| Crystal | Space group | System | Functional | Remark | Result |
|---|---|---|---|---|---|
| In₄PdSr | P2₁/m | - | hybrid DFT (HSE06) | - | electronic density of states near the Fermi level (within about 0.4 eV) 0.344 states/eV per atom |
| CuNiRhTa | I4̄m2 | - | SevenNet-l3i5 (machine-learned potential) | - | polycrystalline shear modulus in the Voigt-Reuss-Hill approximation 52.58 GPa; isotropic Young's modulus in the Voigt–Reuss–Hill (VRH) scheme 143.8 GPa; elastic modulus C11 228.6 GPa; elastic modulus C12 168.5 GPa; elastic modulus C13 155.9 GPa; elastic modulus C33 210.6 GPa |
| Ga₂CaBaSi₂ | P6₃/mmc | neutral calcium vacancy, 36-atom cell, μ_i = μ_i(pure element) | PET-OMat-S (machine-learned potential) | - | ΔE_f 2.2 eV |
| SrMgCdSbBi | Cm | - | AM05 | doubtful: it includes the strain energy of another functional's geometry | excess enthalpy over a mechanical mixture of P3m1 SrMg₂SbBi and P3m1 SrCd₂SbBi -7.163 meV/atom |
| AuPtTi₆ | Pm3̄ | neutral titanium vacancy, 32-atom cell, μ_i = μ_i(pure element) | MS0 | doubtful: it includes the strain energy of another functional's geometry | ΔE_f 2.6 eV |
| MnTe₂ | Cmcm | chromium-on-manganese substitution, on 1 of 8 sublattice sites | optB88-vdW | doubtful: it includes the strain energy of another functional's geometry | substitutional energy 0.2 eV |
| InNiPtHf | F4̄3m | - | DFT (r2SCAN) | - | electronic density of states near the Fermi level (within about 0.2 eV) 0.598 states/eV per atom; average electron speed at the Fermi level 4.760 10⁵ m/s |
| PtCo₁₄Ir | P4/mmm | neutral iridium on the cobalt site (site 3 of 5), 32-atom cell, μ_i = μ_i(pure element) | PET-OMat-S (machine-learned potential) | - | ΔE_f 0.3 eV |
| Ge₅Si | P2₁/m | - | PET-MAD-S 1.6 (machine-learned potential) | - | lowest zone-center optical phonon frequency (negative if imaginary) 58.79 cm-1 |
| Y3Pt2AgIn3 | P-62m | (10-10) surface, 20.0 Å film | DFT (LDA) | doubtful: it includes the strain energy of another functional's geometry | surface energy per unit area 1.6 J/m2 |
| TiLiRb₂Cl₆ | P3̄m1 | - | DFT (PBEsol) | - | magnetic moment per atom 0.1 Bohr magnetons per atom |
| (110) ZnBa₂ surface | I4/mmm | film thickness 11.5 Å | r2SCAN+SOC | doubtful: it includes the strain energy of another functional's geometry | surface energy per unit area 0.4 J/m2 |